Within LDA, CaGa3Al (I4mm) (at 2 GPa) is found to have a DOS within ~0.2 eV of EF of 0.187 states/eV per atom.
Ag₂CuAl₃ (P3̄m1) was studied in PBEsol, where its DOS within ~0.2 eV of EF equals 0.369 states/eV per atom, its direction-averaged ωp equals 7.060 eV, its unscreened plasma energy in the basal plane equals 7.161 eV, its unscreened plasma frequency along c equals 6.852 eV, its ρ0λ averaged over transport directions equals 9.296 10⁻¹⁶ Ω m² and its basal-plane ρλ equals 9.049 10⁻¹⁶ Ω m².
Mg4LaY (F-43m) (-1.5% biaxial strain in the (110) plane) was studied in MS-PBEl, where its DOS within ~0.2 eV of EF equals 0.994 states/eV per atom, its strain energy Es equals 3.090 meV per atom and its mean in-plane stress σ∥ (positive = tensile) equals -1.200 GPa.
Within r2SCAN, TaTiNbAu (P4mm) (on the lattice of HfTiNbAu) is found to have a DOS within ~0.2 eV of EF of 0.910 states/eV per atom and a mean Fermi velocity ⟨vF⟩ of 3.547 10⁵ m/s.
Y₂Ga₃Al₃ (Pmmm) was studied in PBEsol, where its DOS within ~0.2 eV of EF equals 0.384 states/eV per atom, its G_VRH equals 53.55 GPa, its modulus of elasticity (Hill average) equals 130.3 GPa, its ν_VRH equals 0.217, its polycrystalline P-wave velocity equals 5.332 km/s and its transverse wave speed cT in a polycrystalline solid equals 3.205 km/s.
Within r2SCAN, Ti₆BP₂ (P6̄2m) is found to have a DOS within ~0.2 eV of EF of 0.331 states/eV per atom.
YZrAu₂Ge₂ (P3m1) was studied in AM05, where its DOS within ~0.2 eV of EF equals 0.553 states/eV per atom.
Within HSE06, Pb₂BiNbO₆ (P4/mmm) is found to have a DOS within ~0.2 eV of EF of 0.133 states/eV per atom.
Within PBEsol, NbRhIr2 (P4/mmm) (on the lattice of NbRhCo2) is found to have a DOS within ~0.2 eV of EF of 0.338 states/eV per atom, a mean Fermi velocity ⟨vF⟩ of 7.426 10⁵ m/s, a direction-averaged ωp of 6.654 eV, an unscreened plasma energy in the basal plane of 6.767 eV, an unscreened plasma frequency along c of 6.420 eV and a ρ0λ averaged over transport directions of 9.392 10⁻¹⁶ Ω m².
Within PBEsol, Ti₄ZrRh (P4/mmm) is found to have a DOS within ~0.2 eV of EF of 0.998 states/eV per atom, a G_VRH of 54.39 GPa, a modulus of elasticity (Hill average) of 143.4 GPa, a C11 of 227.6 GPa, a C12 of 77.66 GPa and a C13 of 107.7 GPa.
Within HSE12s, PtZn3 (Pmm2) is found to have a DOS within ~0.2 eV of EF of 0.245 states/eV per atom, a mean Fermi velocity ⟨vF⟩ of 11.30 10⁵ m/s, a G_VRH of 51.74 GPa, a modulus of elasticity (Hill average) of 136.8 GPa, a ν_VRH of 0.322 and a polycrystalline P-wave velocity of 4.192 km/s.
Ti₂W₂CN₃ (Pmm2) was studied in rVV10 (remark: doubtful: the average over energy may be far from the value at the Fermi level itself, and can even change the other way), where its DOS within ~0.2 eV of EF equals 0.314 states/eV per atom.
Sc2IrCu (Fm-3m) was studied in PBEsol, where its DOS within ~0.2 eV of EF equals 0.590 states/eV per atom, its mean Fermi velocity ⟨vF⟩ equals 4.833 10⁵ m/s, its direction-averaged ωp equals 4.888 eV and its ρ0λ averaged over transport directions equals 10.93 10⁻¹⁶ Ω m².
Within PBEsol, ScZrRuCu (F4̄3m) is found to have a DOS within ~0.2 eV of EF of 0.668 states/eV per atom, a G_VRH of 45.63 GPa, a modulus of elasticity (Hill average) of 124.0 GPa, a C11 of 187.4 GPa, a C12 of 125.0 GPa and a C44 of 58.89 GPa.
Within MS-PBEl, YPt₃P (P4mm) is found to have a DOS within ~0.2 eV of EF of 0.424 states/eV per atom.
A15 V₃Sn (Pm3̄n) (-1.5% uniaxial strain along [110]) was studied in HSE06, where its DOS within ~0.2 eV of EF equals 0.812 states/eV per atom, its strain energy Es equals 0.356 meV per atom and its longitudinal stress in uniaxial tension (+) or compression (−) equals -0.788 GPa.